Compound; Space group; Functional; Result
In4Se3S2; C2/m; r2SCAN+rVV10; "mean Bader atomic volume of indium 17.9 Å^3; mean Bader atomic volume of selenium 29.6 Å^3; mean Bader atomic volume of sulfur 29.4 Å^3"
CeMgPN; R-3m; r²SCAN; "mean Bader atomic volume of cerium 18.2 Å^3; mean Bader atomic volume of magnesium 6.1 Å^3; mean Bader atomic volume of phosphorus 34.4 Å^3; mean Bader atomic volume of nitrogen 15.3 Å^3"
LiIr; P-6m2, No. 187; r²SCAN; "mean Bader atomic volume of lithium 3.2 Å^3; mean Bader atomic volume of iridium 23.3 Å^3"
Zr9In2Sn; P4/mmm; r²SCAN; "mean Bader atomic volume of zirconium 19.9 Å^3; mean Bader atomic volume of indium 28.6 Å^3; mean Bader atomic volume of tin 30.1 Å^3"